When the reaction Ru(tmm)(CO)3 → Ru(tmm)(CO)2* + CO* (Ru(tmm)(CO)3 = tricarbonyl(trimethylenemethane)ruthenium) at a full inhibitor layer of HCOOH (bound by HCOOH → CHO2* + ½ H2; 6.7 per nm²), less one molecule per cell, on bare Cu(111) (1.48 nm² cell, gas at 10 Pa) is calculated with transition-state theory on r2SCAN+rVV10 (remark: not checked against measurements; from a constrained structure, not a true saddle; the inhibitors move aside, over an unknown barrier; the top may be a constrained point on the way into the layer; with estimated vibrations), the log10(ν / s⁻¹) of the reaction out of the adsorbed state at 250 °C is 12.6 and the log10(k/s⁻¹) from the adsorbed state at 250 °C is -0.8.

We ran rev-vdW-DF2//r2SCAN+rVV10 on tricarbonyl(trimethylenemethane)ruthenium adsorbed on a full inhibitor layer of 1,3-diisopropylimidazol-2-ylidene (bound by IiPr + H* → C9H17N2*; 0.7 per nm²) on amorphous SiO2 with 4.1 OH per 100 Å² of surface (1.45 nm² cell) (remark: not checked against measurements; one patch of a glass that a learned potential made; the slab has a lower form) and found that its energy change on adsorption of the intact molecule (negative if bound) is -0.60 eV.

When the reaction [C6H5FN]* + Ru(tmm)(CO)3 → [C6H5FN]Ru(tmm)(CO)2* + CO (Ru(tmm)(CO)3 = tricarbonyl(trimethylenemethane)ruthenium) at a full inhibitor layer of FC6H4NH2 (bound by FC6H4NH2 → C6H5NF* + ½ H2; 2.5 per nm²) on bare Ru(0001) slab (1.57 nm² cell) is calculated with optB88-vdW//r2SCAN+rVV10 (remark: not checked against measurements), the ΔE_rxn (separated reactants → adsorbed products) is -1.26 eV and the overall reaction energy, separated reactants to separated products is 0.54 eV.

When HfCl4 adsorbed on a full inhibitor layer of butyltrihydroxysilane (bound by Si(nBu)(OH)3 + OH* → SiC4H11O3* + H2O; 4.2 per nm²), less one molecule per cell, on amorphous HfO2 with 6.7 OH per nm² (1.19 nm² cell) is calculated with rev-vdW-DF2//r2SCAN+rVV10 (remark: not checked against measurements; one patch of a glass that a learned potential made; the reference layer relaxed to a lower form), the energy change on adsorption of the intact molecule (negative if bound) is -1.36 eV.

When the reaction Zr(NMe2)4 → C8H23N4Zr* + H* (by C-H scission; Zr(NMe2)4 = tetrakis(dimethylamido)zirconium) at a full inhibitor layer of aniline (bound by aniline → C6H6N* + ½ H2; 2.7 per nm²) on bare W(110) (1.48 nm² cell) is calculated with r2SCAN+rVV10 (remark: an unconfirmed saddle), the C–H distance of the forming or breaking bond in the activated complex is 1.66 Å, the H–W distance of the forming or breaking bond in the activated complex is 2.12 Å and the C–W distance of the forming or breaking bond in the activated complex is 3.42 Å.

When the reaction [C4H9S]* + TiI4 → I* + [C4H9S]TiI3 at a full inhibitor layer of butanethiol (bound by BuSH → C4H9S* + ½ H2; 5.6 per nm²) on clean TiN(100) (1.78 nm² cell, gas at 10 Pa) is calculated with transition-state theory on r2SCAN+rVV10 (remark: not checked against measurements; from a constrained structure, not a true saddle; its electronic state is in doubt; the final products' energy is unknown; the reference layer relaxed to a lower form; the top may be a constrained point on the way into the layer; with estimated vibrations), the log10 of the net rate per site in s⁻¹ at 250 °C, for this reaction in the absence of competing ones is -33.5, the log10 of the net rate per site in s⁻¹ at 400 °C, for this reaction in the absence of competing ones is -26.3 and the log10 of the net rate per site in s⁻¹ at 550 °C, for this reaction in the absence of competing ones is -21.8.